Calculated properties

HSE06 predicts that a neutral La antisite on the Ba site in La₂BaO₄ [Cmcm] (relative to the pure elements, supercell of 28 atoms) (remark: doubtful: it includes the strain energy of another functional's geometry) has a formation energy E_f of 0.02 eV.

r2SCAN+D3(BJ) gives neutral interstitial Sc in CuScBaTe₃ [Cmcm] (relative to the pure elements, supercell of 36 atoms) a formation energy E_f of 1.76 eV.

revTPSS predicts that the neutral N vacancy (next to 6 Ta) in MoTa₂N₃ [P6̄m2] (relative to the pure elements, supercell of 24 atoms) (remark: doubtful: it includes the strain energy of another functional's geometry) has a formation energy E_f of 4.13 eV.

HSE06 predicts that the neutral Si vacancy (next to 4 Si) in Si₃C [P3̄m1] (32-atom supercell, Si-rich conditions) (remark: doubtful: it includes the strain energy of another functional's geometry) has a formation energy E_f of 0.85 eV.

r2SCAN predicts that the neutral Pt vacancy in PtTe₂ [Pa3̄] (24-atom supercell, Pt-rich conditions) (remark: doubtful) has a formation energy E_f of 0.51 eV.

HSE06 predicts that the neutral Pd vacancy in PdKCsH₄ [I4̄m2] (relative to the pure elements, supercell of 56 atoms) has a formation energy E_f of 2.28 eV.

PBEsol gives a neutral H interstitial in TaNbN [P-3m1] (24-atom cell, from the pure elements) a formation energy E_f of -0.01 eV.

BEEF-vdW predicts that neutral interstitial Cs in MnCsO₆At [P312] (relative to the pure elements, supercell of 27 atoms) (remark: doubtful: it includes the strain energy of another functional's geometry) has a formation energy E_f of -2.09 eV.